| Formula | Space group | System | Theory | Remark | Result | experiment |
|---|---|---|---|---|---|---|
| RbBe2BO3F2 | R32 | neutral F vacancy, supercell size: 36 atoms, reference: pure elements | r2SCAN meta-GGA | - | E_form 7.01 eV | - |
| Sb2Se2Te | R3m | sheet, 1 layer | HSE06@PBE | doubtful | E_vac − E_CBM 3.95 eV | - |
| WMoS4 | Pm | sheet, 4 layers | DFT (PBE) | doubtful | E_vac − E_CBM 4.33 eV | - |
| lautite (CuAsS) | - | (100) face, thickness t = 16.8 Å | PBE+D3 | doubtful | electronic density of states near the Fermi level (within about 0.2 eV) 0.060 states/eV per atom | - |
| TiAg3 | Imm2 | - | DFT (PBE) | - | theoretical bandgap energy 0.00 eV | - |
| (010)-oriented Fe2Co surface | Fmmm | thickness t = 9.9 Å | DFT (PBEsol) | - | net spin moment 2.31 Bohr magnetons per atom | - |
| (010)-oriented Ni3P2Cl2 surface | C2/m | thickness t = 6.3 Å | DFT (PBE) | - | electron work function 5.52 eV | - |
| InGa3P2Sb2 | Cm | - | SevenNet-0 (machine-learned potential) | - | polycrystalline transverse sound velocity 1.928 km s⁻¹; Debye temperature from elastic constants 216.2 K | - |
| (010)-oriented ordered RuP0.5As0.5 surface | Pmn2_1 | thickness t = 16.9 Å | DFT (PBEsol) | - | E_surf 2.12 J/m2 | - |
| MgZn2O3 | I-4m2 | neutral O vacancy (next to 4 Zn), supercell size: 30 atoms, reference: pure elements | DFT (PBEsol) | - | E_form 3.82 eV | - |
| Li3Mg2 | P-1 | neutral Li vacancy (next to 10 Li and 4 Mg), 35-atom cell | DFT (PBE) | - | electronic density of states near the Fermi level (within about 0.4 eV) 0.455 states/eV per atom | - |
| Li4TaBiNb2O12 | C2 | - | DFT (PBEsol) | - | mean interatomic distance between tantalum and its 6 nearest neighbouring atoms 1.994 Å; mean interatomic distance between bismuth and its 6 nearest neighbouring atoms 2.108 Å | - |
| Al3GaP2As2 | Pm | - | DFT-LDA | - | E_f -0.52 eV per atom | - |
| TaWS4 | P-6m2 | neutral W antisite on the Ta site, 24-atom host supercell | PBE+D3(BJ) | - | electronic density of states near the Fermi level (within about 0.4 eV) 0.271 states/eV per atom | - |
| (001)-oriented bcc Fe surface | - | thickness t = 9.8 Å | AM05 | - | electron work function 3.59 eV | work function = 4.4 eV ((001) face, approximate value) |
| ordered AlTe0.5Se0.5 | R3m | 2D slab, 3-layer | r²SCAN+rVV10 | - | theoretical direct band gap 2.091 eV | - |
| Cs3P2Cl9 | P-3m1 | neutral P vacancy, 28-atom cell | HSE06 hybrid DFT | doubtful | total spin magnetic moment of the cell 1 μ_B | - |
| W2Mo2S7Te | P3m1 | N incorporated on the S sublattice (site 5 of 7), 1/21 substitution | rVV10 | doubtful | energy of substitution 1.58 eV | - |
| Ca4InBi | P4mm | Na incorporated on the Ca sublattice (next to 1 Bi, 8 Ca and 4 In), 1/16 substitution | rSCAN | - | electronic density of states near the Fermi level (within about 0.4 eV) 0.572 states/eV per atom | - |
| (001)-oriented rock-salt BaO surface | Fm-3m | thickness t = 11.0 Å | r2SCAN meta-GGA | - | theoretical bandgap energy 2.46 eV | bulk BaO (Fm-3m): band gap = 4.2 eV (single crystal) |
| (11-20)-oriented ordered Hg0.5Zn0.5O surface | P3m1 | thickness t = 5.0 Å | PBE+D3 | - | VBM depth below vacuum 5.75 eV | - |
| Cd3HgTe4 | Cm | (010) surface, 4.6 Å film | DFT (PBEsol) | - | VBM depth below vacuum 5.45 eV | - |
| ScAgP2S6 | P-31c | 2D slab, 2-layer | r2SCAN meta-GGA | - | me* 2.91 m_e | - |
| MgCdPI | P3m1 | As substituting for P, under -1% of biaxial strain in the (0001) plane (on the ordered crystal's own axes), 1 in 9 | r2SCAN meta-GGA | - | energy of substitution 0.02 eV | - |
| ScIn2AlO6 | R3 | neutral In vacancy (site 1 of 2), supercell size: 40 atoms, reference: pure elements | r2SCAN meta-GGA | doubtful: it includes the strain energy of another functional's geometry | E_form 8.62 eV | - |
| SrS | - | thin (001)-oriented layer, slab thickness of about 9 Å | DFT-LDA | - | E_vac − E_CBM 2.41 eV | - |
| TiGeO4 | Cmmm | (010) surface, 16.3 Å film | DFT (PBEsol) | doubtful: it includes the strain energy of another functional's geometry | E_surf 1.12 J/m2 | - |
| (100)-oriented Cs2TiBrICl4 surface | I4mm | thickness t = 3.7 Å | B3LYP | - | theoretical bandgap energy 3.09 eV | - |
| In2PAs | P-4m2 | neutral In vacancy, 32-atom cell | PBE+D3(BJ) | doubtful: the moment doesn't fit the electron count, so bands are partly filled on this k-mesh | total spin magnetic moment of the cell 1.888 μ_B; largest on-site spin moment 0.134 μ_B | - |
| TiLi | Pm-3m | - | SevenNet-0 (machine-learned potential) | - | Γ-point frequency of the computational cell's topmost phonon branch 428.0 cm-1 | - |
| (001)-oriented ordered Hf0.5Zr0.5O2 surface | P2_1/c | thickness t = 5.4 Å | HSE06@PBE | - | VBM depth below vacuum 7.91 eV | - |
| AlInPAs | Pm | - | DFT (PBE) | - | mean interatomic distance between indium and its 4 nearest neighbouring atoms 2.606 Å; mean interatomic distance between aluminum and its 4 nearest neighbouring atoms 2.453 Å | - |